## SiMe3(OMe) adsorbed on TiN(111), with a full layer of NH in the places of the next N, undissociated, 1.08 molecules/nm²
r²SCAN+rVV10 results
remark: an idealized termination
shortest non-bonded adsorbate H to surface H distance: 2.04 Å

## HF on H-terminated 4H-SiC(000-1), all top-layer C dangling bonds capped by H, undissociated, 1.02 molecules/nm²
r²SCAN+rVV10 results
shortest non-bonded adsorbate H to surface H distance: 2.01 Å
maximum adsorption-induced F–H bond length change: 0.008 Å

## H2 adsorbed on Si(100)-(2×1), with one NH2 and one H on each dimer, and every NH2 on the same side of the row, coverage 0.85 per nm², intact
r²SCAN+rVV10 results
shortest non-bonded adsorbate H to surface H distance: 2.35 Å
maximum adsorption-induced H–H bond length change: 0.004 Å

## SiMe4 adsorbed on β-Si3N4(0001) with 6.0 NH2 and 6.0 NH per nm², undissociated, 0.67 molecules/nm²
r²SCAN+rVV10 results
shortest non-bonded adsorbate H to surface H distance: 2.33 Å

## Mo(NtBu)2(NMe2)2 adsorbed on α-cristobalite SiO2(101) with 2.4 OSiMe3 and 2.4 OH per nm², coverage 0.61 per nm², intact
r²SCAN+rVV10 results
remark: one of several forms of this termination
shortest non-bonded adsorbate H to surface H distance: 2.18 Å

## Hf(NMe2)4 adsorbed on AlN(0001), with NH2 on three in four of the top Al atoms and NH3 on the rest, undissociated, 1.00 molecules/nm²
r²SCAN+rVV10 results
remark: the slab has an unscreened polarization field
shortest non-bonded adsorbate H to surface H distance: 2.08 Å
maximum adsorption-induced C–H bond length change: 0.011 Å

## HfCp2Me2 adsorbed on hydroxylated α-Al2O3(0001), with 15.3 bridging OH per nm², undissociated, 0.73 molecules/nm²
r²SCAN+rVV10 results
shortest non-bonded adsorbate H to surface H distance: 1.92 Å
maximum adsorption-induced Hf–C bond length change: 0.038 Å